| Formula | Space group | Method | Volume per atom [Å³/atom] |
|---|---|---|---|
| RuAsTe | P2$_1$/c | r2SCAN+rVV10 | 19.7 |
| Ag$_3$HgI$_3$ | C2/m | r2SCAN+rVV10 | 34.9 |